Simulation summary

When tetragonal ScZrAu2 in No. 123 is calculated with r²SCAN, the ε_2 at 3 eV excluding the intraband (Drude) term is 7.7 and the ε_2 at 5 eV excluding the intraband (Drude) term is 7.4.

We ran r²SCAN on hexagonal Nb4GaC3 in No. 194 and found that its ε_2 at 0.5 eV excluding the intraband (Drude) term is 38, its ε_2 at 0.75 eV excluding the intraband (Drude) term is 17, its ε_2 at 1 eV excluding the intraband (Drude) term is 13, its ε_2 at 1.25 eV excluding the intraband (Drude) term is 21, its ε_2 at 1.5 eV excluding the intraband (Drude) term is 33 and its ε_2 at 2 eV excluding the intraband (Drude) term is 38.

We ran r²SCAN on tetragonal Sn2SbO6 in No. 136 and found that its ε_2 at 3 eV excluding the intraband (Drude) term is 0.51 and its ε_2 at 5 eV excluding the intraband (Drude) term is 1.0.

When cubic Ta4CN3 in No. 221 is calculated with r²SCAN, the ε_2 at 0.5 eV excluding the intraband (Drude) term is 128, the ε_2 at 0.75 eV excluding the intraband (Drude) term is 55, the ε_2 at 1 eV excluding the intraband (Drude) term is 22, the ε_2 at 1.25 eV excluding the intraband (Drude) term is 11, the ε_2 at 1.5 eV excluding the intraband (Drude) term is 8.6 and the ε_2 at 2 eV excluding the intraband (Drude) term is 7.9.

We ran r²SCAN on trigonal RhPtCu in No. 156 and found that its ε_2 at 0.5 eV excluding the intraband (Drude) term is 171, its ε_2 at 0.75 eV excluding the intraband (Drude) term is 87, its ε_2 at 1 eV excluding the intraband (Drude) term is 58, its ε_2 at 1.25 eV excluding the intraband (Drude) term is 38, its ε_2 at 1.5 eV excluding the intraband (Drude) term is 31 and its ε_2 at 2 eV excluding the intraband (Drude) term is 22.

We ran r2SCAN+rVV10 on orthorhombic Na3BaYb2BiSb2 in No. 38 and found that its ε_2 at 0.5 eV excluding the intraband (Drude) term is 3.9, its ε_2 at 0.75 eV excluding the intraband (Drude) term is 4.0, its ε_2 at 1 eV excluding the intraband (Drude) term is 4.0, its ε_2 at 1.25 eV excluding the intraband (Drude) term is 3.1, its ε_2 at 1.5 eV excluding the intraband (Drude) term is 2.0 and its ε_2 at 2 eV excluding the intraband (Drude) term is 4.9.

We ran r²SCAN on tetragonal Mg2WIr5B2 in No. 127 and found that its ε_2 at 0.5 eV excluding the intraband (Drude) term is 14, its ε_2 at 0.75 eV excluding the intraband (Drude) term is 24, its ε_2 at 1 eV excluding the intraband (Drude) term is 25, its ε_2 at 1.25 eV excluding the intraband (Drude) term is 34, its ε_2 at 1.5 eV excluding the intraband (Drude) term is 27 and its ε_2 at 2 eV excluding the intraband (Drude) term is 19.

When rhombohedral MgSi2 in No. 166 is calculated with r²SCAN, the ε_2 at 3 eV excluding the intraband (Drude) term is 23 and the ε_2 at 5 eV excluding the intraband (Drude) term is 9.1.

When orthorhombic CaPtAl4 in No. 63 is calculated with r²SCAN, the ε_2 at 0.5 eV excluding the intraband (Drude) term is 62, the ε_2 at 0.75 eV excluding the intraband (Drude) term is 45, the ε_2 at 1 eV excluding the intraband (Drude) term is 36, the ε_2 at 1.25 eV excluding the intraband (Drude) term is 31, the ε_2 at 1.5 eV excluding the intraband (Drude) term is 26 and the ε_2 at 2 eV excluding the intraband (Drude) term is 19.

When tetragonal LaCu2SiP in No. 107 is calculated with r²SCAN, the ε_2 at 0.5 eV excluding the intraband (Drude) term is 18, the ε_2 at 0.75 eV excluding the intraband (Drude) term is 16, the ε_2 at 1 eV excluding the intraband (Drude) term is 20, the ε_2 at 1.25 eV excluding the intraband (Drude) term is 20, the ε_2 at 1.5 eV excluding the intraband (Drude) term is 22 and the ε_2 at 2 eV excluding the intraband (Drude) term is 17.

We ran r²SCAN on tetragonal Y4As3S in No. 139 and found that its ε_2 at 3 eV excluding the intraband (Drude) term is 8.0 and its ε_2 at 5 eV excluding the intraband (Drude) term is 8.6.

We ran r²SCAN on cubic Ni2PtSn in No. 225 and found that its ε_2 at 3 eV excluding the intraband (Drude) term is 10 and its ε_2 at 5 eV excluding the intraband (Drude) term is 8.9.

We ran r²SCAN on Ta4CN in C2/m and found that its ε_2 at 0.5 eV excluding the intraband (Drude) term is 26, its ε_2 at 0.75 eV excluding the intraband (Drude) term is 24, its ε_2 at 1 eV excluding the intraband (Drude) term is 24, its ε_2 at 1.25 eV excluding the intraband (Drude) term is 19, its ε_2 at 1.5 eV excluding the intraband (Drude) term is 20 and its ε_2 at 2 eV excluding the intraband (Drude) term is 20.

We ran r2SCAN+rVV10 on orthorhombic SrAgSb2 in No. 62 and found that its ε_2 at 0.5 eV excluding the intraband (Drude) term is 53, its ε_2 at 0.75 eV excluding the intraband (Drude) term is 29, its ε_2 at 1 eV excluding the intraband (Drude) term is 18, its ε_2 at 1.25 eV excluding the intraband (Drude) term is 14, its ε_2 at 1.5 eV excluding the intraband (Drude) term is 11 and its ε_2 at 2 eV excluding the intraband (Drude) term is 11.

When orthorhombic SrLaAu2 in No. 38 is calculated with r²SCAN, the ε_2 at 0.5 eV excluding the intraband (Drude) term is 75, the ε_2 at 0.75 eV excluding the intraband (Drude) term is 50, the ε_2 at 1 eV excluding the intraband (Drude) term is 31, the ε_2 at 1.25 eV excluding the intraband (Drude) term is 18, the ε_2 at 1.5 eV excluding the intraband (Drude) term is 14 and the ε_2 at 2 eV excluding the intraband (Drude) term is 7.8.

When Sr2Mg15In2 in R-3m is calculated with r²SCAN, the ε_2 at 0.5 eV excluding the intraband (Drude) term is 126, the ε_2 at 0.75 eV excluding the intraband (Drude) term is 74, the ε_2 at 1 eV excluding the intraband (Drude) term is 66, the ε_2 at 1.25 eV excluding the intraband (Drude) term is 56, the ε_2 at 1.5 eV excluding the intraband (Drude) term is 46 and the ε_2 at 2 eV excluding the intraband (Drude) term is 19.

When orthorhombic Cu2AuSi in No. 62 is calculated with r²SCAN, the ε_2 at 0.5 eV excluding the intraband (Drude) term is 67, the ε_2 at 0.75 eV excluding the intraband (Drude) term is 45, the ε_2 at 1 eV excluding the intraband (Drude) term is 29, the ε_2 at 1.25 eV excluding the intraband (Drude) term is 20, the ε_2 at 1.5 eV excluding the intraband (Drude) term is 18 and the ε_2 at 2 eV excluding the intraband (Drude) term is 21.

We ran r²SCAN on tetragonal Y4Rh2CuGa in No. 123 and found that its ε_2 at 3 eV excluding the intraband (Drude) term is 9.2 and its ε_2 at 5 eV excluding the intraband (Drude) term is 11.

When tetragonal MgZrZn2 in No. 123 is calculated with r²SCAN, the ε_2 at 0.5 eV excluding the intraband (Drude) term is 25, the ε_2 at 0.75 eV excluding the intraband (Drude) term is 20, the ε_2 at 1 eV excluding the intraband (Drude) term is 17, the ε_2 at 1.25 eV excluding the intraband (Drude) term is 15, the ε_2 at 1.5 eV excluding the intraband (Drude) term is 14 and the ε_2 at 2 eV excluding the intraband (Drude) term is 15.

We ran r²SCAN on hexagonal MoRu3 in No. 187 and found that its ε_2 at 3 eV excluding the intraband (Drude) term is 29 and its ε_2 at 5 eV excluding the intraband (Drude) term is 9.8.

When tetragonal InGa2Sn2 in No. 127 is calculated with r²SCAN, the ε_2 at 0.5 eV excluding the intraband (Drude) term is 208, the ε_2 at 0.75 eV excluding the intraband (Drude) term is 113, the ε_2 at 1 eV excluding the intraband (Drude) term is 68, the ε_2 at 1.25 eV excluding the intraband (Drude) term is 60, the ε_2 at 1.5 eV excluding the intraband (Drude) term is 51 and the ε_2 at 2 eV excluding the intraband (Drude) term is 24.

We ran r²SCAN on tetragonal CoNi2Al3 in No. 123 and found that its ε_2 at 3 eV excluding the intraband (Drude) term is 11 and its ε_2 at 5 eV excluding the intraband (Drude) term is 9.3.

When YbIrSi in Pnma is calculated with r²SCAN, the ε_2 at 3 eV excluding the intraband (Drude) term is 12 and the ε_2 at 5 eV excluding the intraband (Drude) term is 9.0.

When Pt9Ag3B5 in P-62m is calculated with r²SCAN, the ε_2 at 0.5 eV excluding the intraband (Drude) term is 74, the ε_2 at 0.75 eV excluding the intraband (Drude) term is 39, the ε_2 at 1 eV excluding the intraband (Drude) term is 34, the ε_2 at 1.25 eV excluding the intraband (Drude) term is 44, the ε_2 at 1.5 eV excluding the intraband (Drude) term is 28 and the ε_2 at 2 eV excluding the intraband (Drude) term is 22.